DFT results

r²SCAN predicts that MnCoB2 (space group Pmc2_1) has a plasma frequency of 3.05 eV, a rms Fermi velocity of 2.68 ×10⁵ m/s, a resistivity times mean free path of 15.5 ×10⁻¹⁶ Ω m², a lowest plasma frequency of 2.76 eV, a highest plasma frequency of 3.36 eV and a resistivity times mean free path along best axis of 12.7 ×10⁻¹⁶ Ω m².